Simulation summary

- shorted parallel-plate capacitor made of (0001)-oriented WZ GaN and (111)-oriented, vanadium-terminated VN electrodes, single-domain model, film thickness of 8 cation planes, VN (rock salt) epitaxially strained to the film: r2SCAN+rVV10 (remark: not checked against measurements) mean out-of-plane polar cation-anion offset in the bulk 0.64 Å
- a shorted capacitor of polar (Pca21) Hf0.5Zr0.5O2 (111) between Pt(111) electrodes, 8 cation planes thick, ordered alloy, fcc Pt strained to fit the film, abrupt single-domain model, polarization counted from cubic fluorite: r2SCAN+rVV10 (remark: not checked against measurements) mean out-of-plane polar cation-anion offset in the bulk 0.17 Å
- a shorted capacitor of wurtzite ZnO (0001) between Zr(0001) electrodes, 8 cation planes thick, hcp Zr strained to fit the film, single domain: r2SCAN+rVV10 (remark: not checked against measurements) mean out-of-plane polar cation-anion offset in the bulk 0.63 Å